Calculated properties

According to HSE06, a pair made of fluorine on the nitrogen site and phosphorus on the nitrogen site in hexagonal gallium(III) nitride (charge +1, spin 1/2, about C1 symmetry, nucleus: Ga with 4 N at 1.94 to 1.95 Å, 3.14 Å from the atom with the most spin) (remark: this charge is never the stable one; the isotropic part lacks core polarization) has a principal ⁶⁹Ga hyperfine value (smallest in size) of 45.8 MHz, a principal ⁶⁹Ga hyperfine value (middle in size) of 46.4 MHz and a principal ⁶⁹Ga hyperfine value (largest in size) of 55.6 MHz.